orthorhombic tridymite (silica) (C2221, No. 20), (110)-oriented surface, 4.4 Å thin film by GGA-PBE -> ionization potential 8.34 eV [measured: SiO2 (amorphous): ionisation energy 9.4 eV]